[r2SCAN meta-GGA] K2SnGeBr6 (R3) (remark: doubtful: this method may have relaxed the cell to another structure than the given one; without LO-TO splitting): highest phonon wavenumber at q = 0 (without LO–TO splitting) = 200 1/cm
[PET-OMat-S (machine-learned potential)] monoclinic zinc yttrium selenide ZnY₄Se₇ (#8) (remark: without LO-TO splitting): highest phonon wavenumber at q = 0 (without LO–TO splitting) = 215 1/cm